First-principles data

Formula & System & Functional & Remark & Result \\
\hline
fluorine substituting for oxygen in amorphous gallium zinc oxide with Ga:Zn = 2:1 & - & HISS & a learned potential made the glass; not checked against measurements; a lower hop is often missed; one hop doesn't show how mobile it is & site-to-site standard deviation of the lowest single-hop migration barrier of F in charge state +1 0.41 eV \\
the reaction CH3CH2I* → CH3CHI* + H* on Ru(0001) precovered with 1.3 dmpd per nm² & 1.59 nm² cell, dmpd: 2,4-dimethylpentadienyl & rev-vdW-DF2 & this method missed its lab check on clean surfaces' barriers; any barrier to entering the layer is left out; only an estimate, as no saddle converged; further bonds break past the saddle & E$_{TS}$ relative to the gas-phase reactant -0.36 eV \\